DFT results

Compound	Case	Theory	Average Born effective charge of La [e]	Average Born effective charge of Hf [e]	Average Born effective charge of O [e]	Average Born effective charge of F [e]
monoclinic (P21/c) HfO2 with La on 12.5% of cation sites and F on 6.25% of anion sites	cell and ions relaxed to zero stress, single Hf28La4O60F4 SQS cell	r2SCAN+rVV10	4.31	5.08	-2.56	-1.54